Within DFT-r2SCAN, InPd₅Sc₂ in Pbam is found to have an optical absorption per unit volume of a small spherical particle in water between 400 and 700 nm of 12 μm²/μm³ and an optical absorption per unit volume of a small spherical particle in water between 700 and 1350 nm of 4.0 μm²/μm³.
YSc6Te8 in Fm-3m was studied in r2SCAN+rVV10, where its optical absorption per unit volume of a small spherical particle in water between 400 and 700 nm equals 13 μm²/μm³ and its optical absorption per unit volume of a small spherical particle in water between 700 and 1350 nm equals 19 μm²/μm³.
La₄SiTeSe₂ in P2/m was studied in r2SCAN+rVV10, where its optical absorption per unit volume of a small spherical particle in water between 400 and 700 nm equals 16 μm²/μm³ and its optical absorption per unit volume of a small spherical particle in water between 700 and 1350 nm equals 15 μm²/μm³.
Within DFT-r2SCAN, IrNi₄Ca in Cmmm is found to have an optical absorption per unit volume of a small spherical particle in water between 400 and 700 nm of 15 μm²/μm³ and an optical absorption per unit volume of a small spherical particle in water between 700 and 1350 nm of 4.2 μm²/μm³.
Within DFT-r2SCAN, TiKS₂ in R3̄m is found to have an optical absorption per unit volume of a small spherical particle in water between 400 and 700 nm of 3.3 μm²/μm³ and an optical absorption per unit volume of a small spherical particle in water between 700 and 1350 nm of 11 μm²/μm³.
Pd₄Ba₃Ge₄ in Immm was studied in DFT-r2SCAN, where its optical absorption per unit volume of a small spherical particle in water between 400 and 700 nm equals 28 μm²/μm³ and its optical absorption per unit volume of a small spherical particle in water between 700 and 1350 nm equals 7.5 μm²/μm³.
Within DFT-r2SCAN, InPd₆Nb in P4/mmm is found to have an optical absorption per unit volume of a small spherical particle in water between 400 and 700 nm of 9.6 μm²/μm³ and an optical absorption per unit volume of a small spherical particle in water between 700 and 1350 nm of 2.6 μm²/μm³.
Within DFT-r2SCAN, CaAu2Ge in Pnma is found to have an optical absorption per unit volume of a small spherical particle in water between 400 and 700 nm of 18 μm²/μm³ and an optical absorption per unit volume of a small spherical particle in water between 700 and 1350 nm of 7.6 μm²/μm³.
LiYbPd2Sn4 in Amm2 was studied in DFT-r2SCAN, where its optical absorption per unit volume of a small spherical particle in water between 400 and 700 nm equals 16 μm²/μm³ and its optical absorption per unit volume of a small spherical particle in water between 700 and 1350 nm equals 6.8 μm²/μm³.
SnSc₄SbTe₂ in P2/m was studied in r2SCAN+rVV10, where its optical absorption per unit volume of a small spherical particle in water between 400 and 700 nm equals 15 μm²/μm³ and its optical absorption per unit volume of a small spherical particle in water between 700 and 1350 nm equals 6.4 μm²/μm³.
Within DFT-r2SCAN, CrMn5Fe2 in I4/mmm is found to have an optical absorption per unit volume of a small spherical particle in water between 400 and 700 nm of 12 μm²/μm³ and an optical absorption per unit volume of a small spherical particle in water between 700 and 1350 nm of 3.0 μm²/μm³.
Within DFT-r2SCAN, Zn₄Ba₃Ge₄ in Immm is found to have an optical absorption per unit volume of a small spherical particle in water between 400 and 700 nm of 13 μm²/μm³ and an optical absorption per unit volume of a small spherical particle in water between 700 and 1350 nm of 4.9 μm²/μm³.
Zr₅SiSb₂ in I4/mcm was studied in DFT-r2SCAN, where its optical absorption per unit volume of a small spherical particle in water between 400 and 700 nm equals 15 μm²/μm³ and its optical absorption per unit volume of a small spherical particle in water between 700 and 1350 nm equals 6.5 μm²/μm³.
Zn₂Au₄ScCa in R3̄m was studied in DFT-r2SCAN, where its optical absorption per unit volume of a small spherical particle in water between 400 and 700 nm equals 29 μm²/μm³ and its optical absorption per unit volume of a small spherical particle in water between 700 and 1350 nm equals 3.6 μm²/μm³.
Within DFT-r2SCAN, AlGa₃Ba₂ in Cm is found to have an optical absorption per unit volume of a small spherical particle in water between 400 and 700 nm of 10 μm²/μm³ and an optical absorption per unit volume of a small spherical particle in water between 700 and 1350 nm of 3.1 μm²/μm³.
Within DFT-r2SCAN, BaPdCuAl5 in Imm2 is found to have an optical absorption per unit volume of a small spherical particle in water between 400 and 700 nm of 13 μm²/μm³ and an optical absorption per unit volume of a small spherical particle in water between 700 and 1350 nm of 5.6 μm²/μm³.
Within DFT-r2SCAN, Al₄InAu₃Ca₂ in P4̄m2 is found to have an optical absorption per unit volume of a small spherical particle in water between 400 and 700 nm of 22 μm²/μm³ and an optical absorption per unit volume of a small spherical particle in water between 700 and 1350 nm of 5.7 μm²/μm³.
In₇Ni₂Mg₃ in Cmmm was studied in DFT-r2SCAN, where its optical absorption per unit volume of a small spherical particle in water between 400 and 700 nm equals 11 μm²/μm³ and its optical absorption per unit volume of a small spherical particle in water between 700 and 1350 nm equals 2.7 μm²/μm³.
Ta3Mo4 in R-3m was studied in DFT-r2SCAN, where its optical absorption per unit volume of a small spherical particle in water between 400 and 700 nm equals 11 μm²/μm³ and its optical absorption per unit volume of a small spherical particle in water between 700 and 1350 nm equals 4.0 μm²/μm³.
Within DFT-r2SCAN, CrV₃Hf₂ in R3̄m is found to have an optical absorption per unit volume of a small spherical particle in water between 400 and 700 nm of 12 μm²/μm³ and an optical absorption per unit volume of a small spherical particle in water between 700 and 1350 nm of 3.8 μm²/μm³.
BiIn₃Pd₄Sr₂ in P4̄m2 was studied in DFT-r2SCAN, where its optical absorption per unit volume of a small spherical particle in water between 400 and 700 nm equals 36 μm²/μm³ and its optical absorption per unit volume of a small spherical particle in water between 700 and 1350 nm equals 3.4 μm²/μm³.
MgY₂Ca in P4/mmm was studied in DFT-r2SCAN, where its optical absorption per unit volume of a small spherical particle in water between 400 and 700 nm equals 32 μm²/μm³ and its optical absorption per unit volume of a small spherical particle in water between 700 and 1350 nm equals 6.3 μm²/μm³.
AgNiCaGe in P4/nmm was studied in DFT-r2SCAN, where its optical absorption per unit volume of a small spherical particle in water between 400 and 700 nm equals 30 μm²/μm³ and its optical absorption per unit volume of a small spherical particle in water between 700 and 1350 nm equals 6.3 μm²/μm³.
Within DFT-r2SCAN, Co₂TaTi₃ in P4/mmm is found to have an optical absorption per unit volume of a small spherical particle in water between 400 and 700 nm of 11 μm²/μm³ and an optical absorption per unit volume of a small spherical particle in water between 700 and 1350 nm of 4.8 μm²/μm³.